Computed values

[LC-ωPBE-D3(BJ)/SMD//B3LYP-D4] the aqueous cleavage of the Si-N bond of SiF3-N(CH3)2 (a cluster model of SiCN) by acid hydrolysis with H3O⁺, 3 further explicit waters, etchant at 1 mol/L, associative path (remark: this method missed its lab check): ΔGRC relative to isolated reactants (T = 25 °C) = 40.8 kJ mol⁻¹, relative Gibbs energy of TS1 (Si-O bond forming and H transfer, 25 °C, separated reactants taken as zero) = 52.9 kJ mol⁻¹, relative Gibbs energy of the intermediate adduct (25 °C, separated reactants taken as zero) = -36.6 kJ mol⁻¹, G_rel of transition state 2 (H transfer and Si–N bond rupture, 25 °C, zero at the isolated reactants) = 17.5 kJ mol⁻¹, product-complex free energy at 25 °C, referenced to the free reactants = -86.8 kJ mol⁻¹
[ωB97M-V/C-PCM//B3LYP-D4] aqueous Si–Si bond cleavage in SiH(SiH3)F-SiH3 (a cluster model of silicon) by H2O with the assistance of H3PO4, 3 added explicit waters, c(etchant) = 1 mol/L, along the associative path (remark: this method missed its lab check): ΔGRC relative to isolated reactants (T = 25 °C) = 14.4 kJ mol⁻¹, relative Gibbs energy of TS1 (Si-O bond forming and H transfer, 25 °C, separated reactants taken as zero) = 93.6 kJ mol⁻¹, ΔG for forming the first intermediate, an adduct, from the separate reactants at 25 °C = 76.7 kJ mol⁻¹, ΔG(TS2, Si–Si cleavage) vs. separated reactants at 25 °C = 109.5 kJ mol⁻¹, free energy of intermediate 2, with the bond cleaved and a new group on the centre, relative to the isolated reactants at 25 °C = 117.7 kJ mol⁻¹, product-complex free energy at 25 °C, referenced to the free reactants = -72.9 kJ mol⁻¹
[LC-ωPBE-D3(BJ)/SMD//B3LYP-D4] aqueous scission of the Si-Si bond in SiH-Si by HF2⁻ together with NH4⁺ at the corner of a 10-atom silicon cage terminated with H, a cluster model of Si (111), 1 M pre-complexed etchant, +3 explicit H2O, associative route (remark: this method missed its lab check): ΔGRC relative to isolated reactants (T = 25 °C) = 24.6 kJ mol⁻¹, free energy of activation from the separated reactants to the first transition state at 25 °C (Si–F bond formation with 2 hydrogen transfers) = 81.1 kJ mol⁻¹, ΔG for forming the first intermediate, an adduct, from the separate reactants at 25 °C = 77.1 kJ mol⁻¹, free energy of intermediate 2, with the bond cleaved and a new group on the centre, relative to the isolated reactants at 25 °C = 122.4 kJ mol⁻¹, ΔG(separated reactants → TS3) at 25 °C with 2 H transfers in TS3 = 127.8 kJ mol⁻¹, product-complex free energy at 25 °C, referenced to the free reactants = -21.0 kJ mol⁻¹
[ωB97M-V/SMD//B3LYP-D4] aqueous scission of the silicon–oxygen bond in SiF3-OSi(OH)3 (a molecular model for SiO2) by H3PO4 in the presence of H3O⁺, 1 M pre-complexed etchant, +3 explicit H2O, associative route (remark: this method missed its lab check): ΔGRC relative to isolated reactants (T = 25 °C) = 29.7 kJ mol⁻¹, ΔG for forming the first intermediate, an adduct, from the separate reactants at 25 °C = 26.3 kJ mol⁻¹, free energy of the second transition state (formation of the Si–O bond) relative to the isolated reactants at 25 °C = 43.9 kJ mol⁻¹, free energy of adduct intermediate IM3 with respect to the isolated reactants at 25 °C = 48.8 kJ mol⁻¹, TS4 Gibbs energy ΔG referenced to the separate reactants at 25 °C (Si–O bond rupture) = 58.5 kJ mol⁻¹
[DLPNO-CCSD(T)/CBS//B3LYP-D4 plus ωB97M-V/SMD solvation] the aqueous cleavage of the Si-O bond of Si(OH)2F-OH by OH⁻, 3 further explicit waters, etchant at 1 mol/L, associative path (remark: this method missed its lab check): ΔGRC relative to isolated reactants (T = 25 °C) = -25.2 kJ mol⁻¹, ΔG of TS1 for Si-O bond formation at 25 °C with respect to the separate reactants = 26.9 kJ mol⁻¹, relative Gibbs energy of the intermediate adduct (25 °C, separated reactants taken as zero) = -19.8 kJ mol⁻¹, ΔG‡ of TS2 (Si–O scission with 2 H transfers, 25 °C) measured from the separated reactants = 29.3 kJ mol⁻¹, product-complex free energy at 25 °C, referenced to the free reactants = -25.5 kJ mol⁻¹
[r2SCAN-D4/SMD//B3LYP-D4] the aqueous cleavage of the Ge-O bond of Ge(OH)3-OGe(OH)3 (a cluster model of GeO2) by H3PO4, 6 further explicit waters, etchant at 1 mol/L, associative path (remark: this method missed its lab check): ΔGRC relative to isolated reactants (T = 25 °C) = 2.2 kJ mol⁻¹, ΔG of TS1 for Ge-O bond formation at 25 °C with respect to the separate reactants = 32.9 kJ mol⁻¹, ΔG for forming the first intermediate, an adduct, from the separate reactants at 25 °C = 22.0 kJ mol⁻¹, Gibbs free energy change from the separated reactants to the second intermediate, an adduct, at 25 °C = 17.5 kJ mol⁻¹, product-complex free energy at 25 °C, referenced to the free reactants = -2.7 kJ mol⁻¹
[LC-ωPBE-D3(BJ)/SMD//B3LYP-D4] the aqueous cleavage of the Si-O bond of Si(CH2CH2CF3)(CH3)2-OSiH3 (a cluster model of a silylated oxide or low-k film) by HF, 3 further explicit waters, etchant at 1 mol/L, associative path (remark: this method missed its lab check): ΔGRC relative to isolated reactants (T = 25 °C) = 29.6 kJ mol⁻¹, relative Gibbs energy of the intermediate adduct (25 °C, separated reactants taken as zero) = 111.5 kJ mol⁻¹, product-complex free energy at 25 °C, referenced to the free reactants = 27.4 kJ mol⁻¹
[PBE0-D3(BJ)/SMD//B3LYP-D4] SiON wet-etch step in which H3PO4 and H3O⁺ jointly cleave the Si-O bond of the model cluster Si(NH2)2(OH)-OSiH3 in water, 1 M pre-complexed etchant, +3 explicit H2O, associative route (remark: this method missed its lab check): ΔGRC relative to isolated reactants (T = 25 °C) = -26.8 kJ mol⁻¹, relative Gibbs energy of TS1 (Si-O bond forming and H transfer, 25 °C, separated reactants taken as zero) = -11.6 kJ mol⁻¹, ΔG for forming the first intermediate, an adduct, from the separate reactants at 25 °C = -40.7 kJ mol⁻¹, TS2 free energy referenced to the free reactants (H-transfer step, T = 25 °C) = -20.7 kJ mol⁻¹, Gibbs free energy change from the separated reactants to the second intermediate, an adduct, at 25 °C = -26.3 kJ mol⁻¹, ΔG(separated reactants → H-transfer TS3) at 25 °C = -18.0 kJ mol⁻¹
[r2SCAN-D4/SMD//B3LYP-D4] the aqueous cleavage of the Si-Si bond of SiF3-SiH2OH (a cluster model of silicon) by water, 3 further explicit waters, in pure water, associative path (remark: this method missed its lab check): ΔGRC relative to isolated reactants (T = 25 °C) = 10.7 kJ mol⁻¹, relative Gibbs energy of TS1 (Si-O bond forming and H transfer, 25 °C, separated reactants taken as zero) = 22.5 kJ mol⁻¹, ΔG for forming the first intermediate, an adduct, from the separate reactants at 25 °C = -1.5 kJ mol⁻¹, ΔG(TS2, Si–Si cleavage) vs. separated reactants at 25 °C = 88.8 kJ mol⁻¹, free energy of intermediate 2, with the bond cleaved and a new group on the centre, relative to the isolated reactants at 25 °C = 62.5 kJ mol⁻¹, ΔG(separated reactants → TS3) at 25 °C with 2 H transfers in TS3 = 86.0 kJ mol⁻¹
[r2SCAN-D4/SMD//B3LYP-D4] the aqueous cleavage of the Si-O bond of Si(CH2NH2)(OH)2-OSiH3 (a cluster model of a low-k film or a silane's monolayer) by F⁻, 3 further explicit waters, etchant at 1 mol/L, associative path (remark: this method missed its lab check): ΔGRC relative to isolated reactants (T = 25 °C) = -3.5 kJ mol⁻¹, ΔG of TS1 for Si-F bond formation at 25 °C with respect to the separate reactants = 27.0 kJ mol⁻¹, relative Gibbs energy of the intermediate adduct (25 °C, separated reactants taken as zero) = 20.3 kJ mol⁻¹, ΔG of TS2 vs. separated reactants (Si–O cleavage, 25 °C) = 45.9 kJ mol⁻¹, product-complex free energy at 25 °C, referenced to the free reactants = 6.4 kJ mol⁻¹
[LC-ωPBE-D3(BJ)/SMD//B3LYP-D4] aqueous cleavage of the Si-P bond of SiH2(OH)-PH2 (a cluster model of phosphorus-doped silicon) by water (helped by NH3), 3 added explicit waters, c(etchant) = 1 mol/L, along the associative path (remark: this method missed its lab check): ΔGRC relative to isolated reactants (T = 25 °C) = 16.3 kJ mol⁻¹, relative Gibbs energy of TS1 (Si-O bond forming and H transfer, 25 °C, separated reactants taken as zero) = 46.3 kJ mol⁻¹, ΔG for forming the first intermediate, an adduct, from the separate reactants at 25 °C = 40.3 kJ mol⁻¹, ΔG of TS2 vs. separated reactants (Si–P cleavage, 25 °C) = 49.6 kJ mol⁻¹, free energy of intermediate 2, with the bond cleaved and a new group on the centre, relative to the isolated reactants at 25 °C = 19.3 kJ mol⁻¹, ΔG(separated reactants → H-transfer TS3) at 25 °C = 25.6 kJ mol⁻¹
[DLPNO-CCSD(T)/CBS//B3LYP-D4 plus ωB97M-V/SMD solvation] F⁻-induced Si-Ge bond rupture with NH4⁺ present in the SiH3-GeH3 cluster model of SiGe in aqueous media, 1 M pre-complexed etchant, +3 explicit H2O, associative route (remark: this method missed its lab check): ΔGRC relative to isolated reactants (T = 25 °C) = 34.6 kJ mol⁻¹, ΔG of TS1 for Si-F bond formation at 25 °C with respect to the separate reactants = 75.9 kJ mol⁻¹, ΔG for forming the first intermediate, an adduct, from the separate reactants at 25 °C = 53.1 kJ mol⁻¹, free energy of intermediate 2, with the bond cleaved and a new group on the centre, relative to the isolated reactants at 25 °C = 69.2 kJ mol⁻¹, ΔG(INT3) vs. separated reactants (bond broken, new group on the center, 25 °C) = 71.3 kJ mol⁻¹, G(TS4) − G(separated reactants) for H transfer at 25 °C = 84.1 kJ mol⁻¹
[LC-ωPBE-D3(BJ)/SMD//B3LYP-D4] the aqueous cleavage of the Si-O bond of SiF3-OSi(OH)3 (a cluster model of SiO2) by F⁻, 2 further explicit waters, etchant at 1 mol/L, associative path (remark: this method missed its lab check): ΔGRC relative to isolated reactants (T = 25 °C) = 3.0 kJ mol⁻¹, ΔG for forming the first intermediate, an adduct, from the separate reactants at 25 °C = -45.4 kJ mol⁻¹, free energy of the second transition state (formation of the Si–O bond) relative to the isolated reactants at 25 °C = -22.9 kJ mol⁻¹, Gibbs free energy change from the separated reactants to the second intermediate, an adduct, at 25 °C = -36.5 kJ mol⁻¹, ΔG(separated reactants → TS3) at 25 °C with 2 H transfers in TS3 = -2.4 kJ mol⁻¹, free energy of adduct intermediate IM3 with respect to the isolated reactants at 25 °C = -13.7 kJ mol⁻¹
[ωB97M-V/SMD//B3LYP-D4] the aqueous cleavage of the Si-Ge bond of Si(OH)-Ge at a corner of a ten-atom cage cut from silicon and capped with H, as on a (111) face, with Si elsewhere (a cluster model of SiGe) by F⁻, 3 further explicit waters, etchant at 1 mol/L, associative path (remark: this method missed its lab check): ΔGRC relative to isolated reactants (T = 25 °C) = 19.9 kJ mol⁻¹, ΔG of TS1 for Si-F bond formation at 25 °C with respect to the separate reactants = 38.3 kJ mol⁻¹, ΔG for forming the first intermediate, an adduct, from the separate reactants at 25 °C = 22.4 kJ mol⁻¹, free energy of intermediate 2, with the bond cleaved and a new group on the centre, relative to the isolated reactants at 25 °C = 20.5 kJ mol⁻¹, ΔG(separated reactants → H-transfer TS3) at 25 °C = 55.6 kJ mol⁻¹, product-complex free energy at 25 °C, referenced to the free reactants = -24.6 kJ mol⁻¹
[ωB97M-V/C-PCM//B3LYP-D4] the aqueous cleavage of the Si-Ge bond of Si(GeH3)(OH)F-GeH3 (a cluster model of SiGe) by HF, 3 further explicit waters, etchant at 1 mol/L, associative path (remark: this method missed its lab check): ΔGRC relative to isolated reactants (T = 25 °C) = 27.6 kJ mol⁻¹, free energy of activation from the separated reactants to the first transition state at 25 °C (Si–F bond formation with 2 hydrogen transfers) = 44.4 kJ mol⁻¹, ΔG for forming the first intermediate, an adduct, from the separate reactants at 25 °C = 34.3 kJ mol⁻¹, ΔG of TS2 vs. separated reactants (Si–Ge cleavage, 25 °C) = 64.5 kJ mol⁻¹, free energy of intermediate 2, with the bond cleaved and a new group on the centre, relative to the isolated reactants at 25 °C = 53.6 kJ mol⁻¹, product-complex free energy at 25 °C, referenced to the free reactants = -91.1 kJ mol⁻¹
[ωB97M-V/SMD//B3LYP-D4] aqueous cleavage of the Si-O bond of SiF-O at a corner of the cube Si8O12, whose other corners bear H (a cluster model of SiO2) by OH⁻, 3 added explicit waters, c(etchant) = 1 mol/L, along the associative path (remark: this method missed its lab check): ΔGRC relative to isolated reactants (T = 25 °C) = 38.7 kJ mol⁻¹, ΔG of TS1 for Si-O bond formation at 25 °C with respect to the separate reactants = 54.2 kJ mol⁻¹, relative Gibbs energy of the intermediate adduct (25 °C, separated reactants taken as zero) = -35.8 kJ mol⁻¹, ΔG of TS2 vs. separated reactants (Si–O cleavage, 25 °C) = 5.0 kJ mol⁻¹, product-complex free energy at 25 °C, referenced to the free reactants = -34.4 kJ mol⁻¹